## clean (111) surface of germanium in its 2×2 adatom reconstruction, reaction Ga(C2H5)3(g) → Ga(C2H5)2* + C2H5* (dissociative adsorption; Ga(C2H5)2 goes to the Ge rest atom and C2H5 to the Ge adatom) at an adatom and the nearest rest atom (bare Ge and bare Ge), surface supercell of 1.66 nm²
transition-state theory on r2SCAN+rVV10 results
remark: this method missed its lab check on barriers
log10 of the rate constant of crossing the barrier in s⁻¹ (from the adsorbed state, 300 °C): 9.1
log10 of the rate constant of crossing the barrier in s⁻¹ (from the adsorbed state, 400 °C): 9.7
log10 of the rate constant of crossing the barrier in s⁻¹ (from the adsorbed state, 500 °C): 10.0

## Al<sub>2</sub>SeTe<sub>2</sub> quintuple layer of α-In<sub>2</sub>Se<sub>3</sub> type (Te-Al-Te-Al-Se from the top), polar form = fourfold metal below, reversed form = fourfold metal above, evaluated at the polar form's lattice
r2SCAN+rVV10 results
remark: not checked against measurements
valence band maximum relative to the vacuum above (at Γ): -4.345 eV
conduction band minimum relative to the vacuum above (at 0.96 of the way from Γ to M): -3.094 eV

## iridium (Ir) in No. 225, randomly distributed Mo_Ir substitutional defects, 5.8 for every 100 atomic sites of the perfect crystal
r2SCAN on PBEsol geometries results
density of states at the Fermi level: 0.82 states/(eV atom)

## NH<sub>2</sub>/H-terminated GaN(10-10) (one NH<sub>2</sub> per surface Ga, one H per surface N), etch step *Ga + *NH2 + HCl(g) → *Ga-Cl + NH3(g) (HCl turning NH2 into NH3; once the site has reacted with 1 HCl), in-plane cell area of 0.99 nm²
r2SCAN+rVV10 results
remark: includes the relief of any strain from the step before; other bonds change too
length of the new Ga-Cl bond in the product: 2.34 Å